Simulation summary

r2SCAN predicts that an O atom (bonded to 3 In and 1 Zn; 3.85 Å from the defect) at interstitial H (charge +1; as a hydroxyl; nearest metals In at 2.3 Å, In at 2.6 Å, In at 2.7 Å, In at 2.9 Å and In at 3.3 Å) in amorphous 3:1:1 indium-gallium-zinc oxide (remark: such values missed their lab check; a learned potential made the glass; includes a lasting rearrangement of the glass) has a C_Q (e²qQ/h) of ¹⁷O of -1.44 MHz and an asymmetry ηQ of the quadrupole coupling tensor of 0.75. r2SCAN gives an O atom (bonded to 1 Ga and 3 Zn; 2.81 Å from the defect) at an O vacancy holding one H (charge +1; as H on metal; the missing O was bonded to 4 Zn; nearest metals Zn at 1.7 Å, Zn at 2.0 Å, Zn at 2.2 Å, Zn at 2.7 Å and Zn at 3.2 Å) in Ga-Zn-O in the amorphous phase (Ga:Zn at. ratio 1:2) (remark: such values missed their lab check; a learned potential made the glass) a C_Q (e²qQ/h) of ¹⁷O of -3.28 MHz and an asymmetry ηQ of the quadrupole coupling tensor of 0.72. HSE06 on r2SCAN geometries predicts that an O atom (bonded to 2 In and 1 Ga; 2.74 Å from the defect) at an O vacancy (charge +2; the missing O was bonded to 3 In and 1 Ga; nearest metals In at 2.3 Å, In at 2.3 Å, Ga at 2.5 Å, In at 2.9 Å and Ga at 3.6 Å) in In-Ga-O in the amorphous phase (In:Ga at. ratio 1:2) (remark: such values missed their lab check; a learned potential made the glass; includes a lasting rearrangement of the glass) has a C_Q (e²qQ/h) of ¹⁷O of 6.10 MHz. r2SCAN predicts that an O atom (bonded to 1 In, 1 Ga and 2 Zn; 2.88 Å from the defect) at an O vacancy holding two H (charge +2; as one H on metal and a hydroxyl; the missing O was bonded to 1 In, 1 Ga and 2 Zn; nearest metals Zn at 2.0 Å, Zn at 2.0 Å, In at 2.2 Å, Ga at 2.4 Å and Zn at 3.4 Å) in amorphous In-Ga-Zn oxide (In:Ga:Zn = 1:1:2) (remark: such values missed their lab check; a learned potential made the glass) has a C_Q (e²qQ/h) of ¹⁷O of -2.69 MHz and an asymmetry ηQ of the quadrupole coupling tensor of 0.55. HSE06 on r2SCAN geometries predicts that an O atom (bonded to 2 In and 2 Ga; 2.71 Å from the defect) at an O vacancy (charge 0; the missing O was bonded to 2 In, 1 Ga and 1 Zn; nearest metals Zn at 1.5 Å, Ga at 1.7 Å, In at 2.2 Å, In at 2.7 Å and In at 3.2 Å) in amorphous In-Ga-Zn oxide (In:Ga:Zn = 3:2:1) (remark: such values missed their lab check; a learned potential made the glass) has a C_Q (e²qQ/h) of ¹⁷O of -2.02 MHz. r2SCAN with semicore states predicts that an O atom (bonded to 4 In at 2.08 to 2.33 Å) in In-Zn-O in the amorphous phase (In:Zn at. ratio 2:1) (no defects, quench #4) (remark: such values missed their lab check; a learned potential made the glass) has a C_Q (e²qQ/h) of ¹⁷O of 1.79 MHz. LAK on r2SCAN geometries predicts that an O atom (bonded to 1 Ga and 2 Zn at 1.83 to 2.02 Å) in amorphous 1:3:6 indium-gallium-zinc oxide (no defects, quench #6) (remark: such values missed their lab check; a learned potential made the glass) has a C_Q (e²qQ/h) of ¹⁷O of 4.70 MHz. LAK on r2SCAN geometries predicts that an O atom (bonded to 1 In, 1 Ga and 2 Zn; 2.80 Å from the defect) at an O vacancy holding one H (charge -1; as H on metal; the missing O was bonded to 2 In, 1 Ga and 1 Zn; nearest metals In at 1.8 Å, In at 2.2 Å, Ga at 2.4 Å, Zn at 2.8 Å and Zn at 3.4 Å) in amorphous In-Ga-Zn oxide (In:Ga:Zn = 2:1:3) (remark: such values missed their lab check; a learned potential made the glass; it may ionize in a larger cell; metals trap two of the electrons, and in HSE06 such forms are almost never as stable as charge +1; includes a lasting rearrangement of the glass) has a C_Q (e²qQ/h) of ¹⁷O of 2.74 MHz. LAK on r2SCAN geometries gives an O atom (bonded to 2 In and 2 Zn; 2.12 Å from the defect) at an O vacancy holding one H (charge -1; as H on metal; the missing O was bonded to 3 In and 1 Zn; nearest metals In at 1.6 Å, In at 2.0 Å, Zn at 2.3 Å, In at 2.7 Å and In at 3.6 Å) in amorphous In-Zn oxide (In:Zn = 1:3) (remark: such values missed their lab check; a learned potential made the glass; it may ionize in a larger cell; metals trap two of the electrons, and in HSE06 such forms are almost never as stable as charge +1; the sign means little, as η is near 1) a C_Q (e²qQ/h) of ¹⁷O of 2.30 MHz. r2SCAN with semicore states gives an O atom (bonded to 3 In and 1 Ga at 1.90 to 2.26 Å) in amorphous 4:1:1 indium-gallium-zinc oxide (no defects, quench #5) (remark: such values missed their lab check; a learned potential made the glass) a C_Q (e²qQ/h) of ¹⁷O of -2.71 MHz. r2SCAN predicts that an O atom (bonded to 1 In, 1 Ga and 1 Zn; to 1 In and 2 Ga without the defect; 3.79 Å from the defect) at an O vacancy (charge 0; the missing O was bonded to 2 Ga and 1 Zn; nearest metals Ga at 0.9 Å, Ga at 2.0 Å, Zn at 2.2 Å, Zn at 2.9 Å and Ga at 3.2 Å) in amorphous 2:3:1 indium-gallium-zinc oxide (remark: such values missed their lab check; a learned potential made the glass; includes a lasting rearrangement of the glass) has a C_Q (e²qQ/h) of ¹⁷O of -4.29 MHz and an asymmetry ηQ of the quadrupole coupling tensor of 0.89. HSE06 on r2SCAN geometries gives an O atom (bonded to 3 Ga and 1 Zn; 3.24 Å from the defect) at an O vacancy (charge +2; the missing O was bonded to 2 Ga and 1 Zn; nearest metals Zn at 2.4 Å, Ga at 2.5 Å, Ga at 2.8 Å, Ga at 2.9 Å and Zn at 3.3 Å) in Ga-Zn-O in the amorphous phase (Ga:Zn at. ratio 2:1) (remark: such values missed their lab check; a learned potential made the glass) a C_Q (e²qQ/h) of ¹⁷O of 4.26 MHz. LAK on r2SCAN geometries gives an O atom (bonded to 1 In and 2 Ga; 2.74 Å from the defect) at an O vacancy holding one H (charge +1; as H on metal; the missing O was bonded to 3 Ga and 1 Zn; nearest metals Ga at 1.8 Å, Ga at 2.0 Å, Ga at 2.4 Å, Zn at 2.6 Å and Ga at 3.6 Å) in amorphous In-Ga-Zn oxide (In:Ga:Zn = 1:4:1) (remark: such values missed their lab check; a learned potential made the glass) a C_Q (e²qQ/h) of ¹⁷O of 3.41 MHz. LAK on r2SCAN geometries gives an O atom (bonded to 1 In and 3 Zn; 2.73 Å from the defect) at two interstitial H from a split H2 (charge 0; as one H on metal and a hydroxyl; the metals nearest to either H are Zn at 1.7 Å, Zn at 1.8 Å, In at 2.7 Å, Zn at 2.7 Å and Zn at 2.7 Å) in amorphous 5:1:6 indium-gallium-zinc oxide (remark: such values missed their lab check; a learned potential made the glass) a C_Q (e²qQ/h) of ¹⁷O of -2.46 MHz. r2SCAN gives an O atom (bonded to 1 In and 2 Ga; to 2 In and 2 Ga without the defect; 2.48 Å from the defect) at interstitial H (charge -1; as a hydroxyl; nearest metals In at 2.5 Å, In at 2.5 Å, In at 2.6 Å, In at 2.8 Å and Ga at 3.0 Å) in In-Ga-O in the amorphous phase (In:Ga at. ratio 1:1) (remark: such values missed their lab check; a learned potential made the glass; metals trap two of the electrons, and in HSE06 such forms are almost never as stable as charge +1; includes a lasting rearrangement of the glass) a C_Q (e²qQ/h) of ¹⁷O of 4.27 MHz and an asymmetry ηQ of the quadrupole coupling tensor of 0.55. r2SCAN gives an O atom (of a hydroxyl; neighbours In at 2.07 Å (which has 6 O), In at 2.17 Å (5 O); H at 0.979 Å; 0.98 Å from the defect) at interstitial H (charge +1; as a hydroxyl; nearest metals In at 2.5 Å, In at 2.5 Å, In at 2.7 Å, Zn at 3.0 Å and In at 3.3 Å) in amorphous In-Ga-Zn oxide (In:Ga:Zn = 2:1:2) (remark: such values missed their lab check; a learned potential made the glass) a C_Q (e²qQ/h) of ¹⁷O of -5.48 MHz and an asymmetry ηQ of the quadrupole coupling tensor of 0.61.